DFT results

Formula	Symmetry	Case	Method	net magnetic moment μ [Bohr magnetons per atom]
melilite-type Ba2CuGe2O7	-	-	HSE	0.1
triclinic C4H10Br2CuN10	P-1	at 2 GPa	rVV10	0.0